Computed values

| formula | symmetry | system | method | remark | defect formation energy [eV] |
|---|---|---|---|---|---|
| Ga2AlP3 | Cm | neutral v_Al (site 1 of 2), 36-atom supercell, elemental reference states | GGA-PBEsol | doubtful | 4.86 |
| RbGeSbBr6 | P312 | neutral Rb_i, 27-atom supercell, elemental reference states | GGA-PBEsol | doubtful: the cell's symmetry or starting geometry may have kept it from a lower structure | -1.00 |
| InGaS2 | P63mc | neutral Ga vacancy, 32-atom cell, from the pure elements | r2SCAN+D3(BJ) | - | 2.89 |
| Y2CoNiO6 | R-3 | neutral Co_Y, 40-atom supercell, elemental reference states | GGA-PBEsol | doubtful | 7.64 |